First-principles data

Task: estimate the r2SCAN+rVV10 result for tetragonal Bi2 La7 N2 Sb1 (No. 139).
Answer: mean ε2 over 800–2500 nm (interband only, no Drude term) 22

Q: What does r²SCAN give for CaMgInGa (F-43m)?
A: The L* (CIELAB colour) is 91, the a* coordinate in CIELAB color space is -4, the CIE 1976 b* coordinate is 24 and the colour coordinate C* (CIELAB) is 25.

Task: estimate the r2SCAN+rVV10 result for orthorhombic Ba2 Cd1 Te5 Th1 (No. 36).
Answer: occupied Th 5f band center relative to the valence band maximum -1.06 eV, n(Te 5s) per atom summed over filled states 1.8, occupied Te 5s band center relative to the valence band maximum -10.13 eV, n(Te 5p) per atom summed over filled states 4.9 and occupied Te 5p band center relative to the valence band maximum -1.61 eV

Q: What does r²SCAN give for monoclinic Bi1 O6 Os1 Sr2 (No. 12)?
A: The average Bader volume per Sr atom is 16.9 Å³, the average Bader volume per Bi atom is 16.8 Å³, the average Bader volume per Os atom is 10.8 Å³ and the average Bader volume per O atom is 13.8 Å³.

Task: estimate the r2SCAN+U+rVV10 result for CsKFe2Cl8 (C2/m).
Answer: mean Bader charge on cesium atoms 0.90 e, mean Bader charge on potassium atoms 0.89 e, mean Bader charge on iron atoms 1.62 e and mean Bader charge on chlorine atoms -0.63 e

Q: What does r²SCAN give for orthorhombic Co1 La1 Sn2 (No. 62)?
A: The bandgap calculated with spin–orbit coupling (SOC) is 0.00 eV.

Q: What does r²SCAN give for monoclinic Am1 B4 Ga3 O12 (No. 5)?
A: The n-type DOS effective mass is 12 m_e, the NC (300 K) is 1e+21 cm^-3, the energy difference from the first conduction band to the next with the same spin is 2.87 eV, the energy distance to the bottom of the conduction band of opposite spin is 2.56 eV, the density of states effective mass of holes is 17 m_e and the valence band effective density of states Nv at 300 K is 1.8e+21 cm^-3.

Task: estimate the r²SCAN result for orthorhombic Ce1 In2 Pd1 (No. 63).
Answer: minimum Pd–In interatomic distance 2.80 Å and minimum Ce–Pd interatomic distance 3.03 Å

Q: What does r²SCAN give for monoclinic Mo1 Nb8 W2 (No. 12)?
A: The n(Nb 4d) per atom summed over filled states is 4.2, the occupied Nb 4d band center relative to the Fermi level is -1.85 eV, the n(W 5d) per atom summed over filled states is 4.9, the occupied W 5d band center relative to the Fermi level is -1.96 eV, the n(Mo 4d) per atom summed over filled states is 5.3 and the occupied Mo 4d band center relative to the Fermi level is -1.86 eV.

Task: estimate the r2SCAN+rVV10 result for monoclinic F6 Pd2 Sr1 (No. 12).
Answer: in-plane me* 0.58 m_e, n-type DOS effective mass 1.7 m_e, NC (300 K) 5.5e+19 cm^-3, energy offset of the second conduction band from the first 0.46 eV, mh* 8.0 m_e and in-plane hole effective mass m*h,∥ 7.2 m_e

Task: estimate the r2SCAN+rVV10 shifted to the HSE06 gap result for monoclinic C12H13NO3 (No. 4).
Answer: threshold energy for direct absorption of 1 per micrometer 4.81 eV, computed energy difference ΔE (absorption onset minus band gap) 0.01 eV, threshold energy for direct absorption of 10 per micrometer 4.81 eV, direct contribution to the absorption coefficient at 589 nm 0.00 per μm and η_max of an ideal 0.5 μm thick solar cell (direct transitions only) 0.0 %

Q: What does r²SCAN give for monoclinic Ac3 O6 Pt1 (No. 10)?
A: The n-type DOS effective mass is 7.7 m_e, the NC (300 K) is 5.3e+20 cm^-3, the energy difference from the first conduction band to the next with the same spin is 2.38 eV, the mh* is 4.3 m_e, the density of states effective mass of holes is 5.4 m_e and the valence band effective density of states Nv at 300 K is 3.2e+20 cm^-3.

Q: What does r2SCAN+U give for orthorhombic Cr1 Fe1 Mg14 O16 (No. 47)?
A: The minimum Mg–O interatomic distance is 2.01 Å, the minimum Cr–O interatomic distance is 2.05 Å and the minimum Fe–O interatomic distance is 2.10 Å.

Q: What does r2SCAN+rVV10 give for orthorhombic Ba1 Se4 Y2 (No. 62)?
A: The VB1–VB2 splitting is 0.03 eV.

Task: estimate the r²SCAN result for DyWC2 (Pnma).
Answer: n(Dy 5d) per atom summed over filled states 2.1, n(W 5d) per atom summed over filled states 4.5, n(C 2p) per atom summed over filled states 3.2 and occupied C 2p band center relative to the Fermi level -3.64 eV

Q: What does r²SCAN give for tetragonal Ge1 Ir2 Mn2 Si1 Ti2 (No. 115)?
A: The mean Bader charge on titanium atoms is 1.43 e, the mean Bader charge on manganese atoms is 0.02 e, the mean Bader charge on iridium atoms is -1.69 e, the mean Bader charge on germanium atoms is 0.06 e and the mean Bader charge on silicon atoms is 0.40 e.

Task: estimate the r²SCAN result for tetragonal Au2 Ca5 Cd1 (No. 140).
Answer: L* (CIELAB colour) 89, a* coordinate in CIELAB color space -1, CIE 1976 b* coordinate 1 and colour coordinate C* (CIELAB) 1

Q: What does r²SCAN give for orthorhombic Al2 B2 Cr2 Ir1 (No. 65)?
A: The reflectance at a wavelength of 450 nm is 51 %, the reflectance at a wavelength of 550 nm is 47 %, the reflectance at a wavelength of 633 nm is 48 % and the reflectance at a wavelength of 650 nm is 49 %.

Task: estimate the r²SCAN result for Gd4Zn3Si5 (Pmm2).
Answer: bare plasma frequency ωpl 2.69 eV, Fermi-surface rms average of vF 4.56 ×10⁵ m/s, ρ0λ product 34.4 ×10⁻¹⁶ Ω m², minimum plasma frequency 2.45 eV, largest principal plasma frequency 2.90 eV and ρλ product along the best axis 31.2 ×10⁻¹⁶ Ω m²

Task: estimate the r²SCAN result for rhombohedral Y3CmZr4O14 (No. 166).
Answer: n-type DOS effective mass 0.50 m_e, NC (300 K) 8.9e+18 cm^-3, energy difference from the first conduction band to the next with the same spin 1.40 eV, energy distance to the bottom of the conduction band of opposite spin 0.04 eV, mh* 8.7 m_e and density of states effective mass of holes 10 m_e

Q: What does r²SCAN give for triclinic Ag3 F8 In1 (No. 1)?
A: The computed VBM–CBM gap is 0.17 eV.

Q: What does r²SCAN give for tetragonal B4 Gd1 (No. 127)?
A: The C_abs/V of a small sphere in water (400–700 nm) is 18 μm²/μm³ and the C_abs/V of a small sphere in water (700–1350 nm) is 8.9 μm²/μm³.

Task: estimate the r²SCAN result for monoclinic Ga1 O1 S1 Y3 (No. 11).
Answer: n(Y 4d) per atom summed over filled states 1.7, occupied Y 4d band center relative to the Fermi level -3.03 eV, n(Ga 4s) per atom summed over filled states 1.2, occupied Ga 4s band center relative to the Fermi level -6.00 eV, n(Ga 4p) per atom summed over filled states 2.6 and occupied Ga 4p band center relative to the Fermi level -1.26 eV

Task: estimate the r²SCAN result for tetragonal Ba8 Hf1 O24 Ti7 (No. 107).
Answer: mass per unit volume 6.31 g/cm³

Q: What does r²SCAN give for CrFe5Pt6 (Cmmm)?
A: The DOS at the Fermi level (SOC included) is 0.62 per eV per atom and the E_coh with spin-orbit coupling is 5.12 eV atom⁻¹.

Task: estimate the r²SCAN result for orthorhombic Mn1 Ru5 Zr6 (No. 71).
Answer: cell volume per atom 17.1 Å3/atom

Q: What does r²SCAN give for triclinic O13 P4 Sr3 (No. 2)?
A: The mean Bader charge on strontium atoms is 1.72 e, the mean Bader charge on phosphorus atoms is 3.87 e and the mean Bader charge on oxygen atoms is -1.59 e.

Q: What does r2SCAN+rVV10 give for monoclinic Cu2 F8 Ge1 (No. 12)?
A: The effective mass of electrons along the crystallographic a axis is 15 m_e and the me*[010] is 30 m_e.

Q: What does r²SCAN give for monoclinic Cu2 S1 Se3 Si1 Zn1 (No. 8)?
A: The abs(CQ) for S is 16.7 MHz and the position of the highest-frequency peak in the sulfur NQR spectrum is 8.61 MHz.

Task: estimate the r²SCAN result for La2NiPtC (P4/mmm).
Answer: mean ε2 over 800–2500 nm (interband only, no Drude term) 20

Q: What does r²SCAN give for hexagonal Ho1 Pd1 Sn1 (No. 189)?
A: The L* (CIELAB colour) is 75, the a* coordinate in CIELAB color space is 4, the CIE 1976 b* coordinate is 5 and the colour coordinate C* (CIELAB) is 6.

Task: estimate the r²SCAN result for tetragonal Ag5 Cu1 F8 (No. 82).
Answer: cell volume per atom 13.1 Å3/atom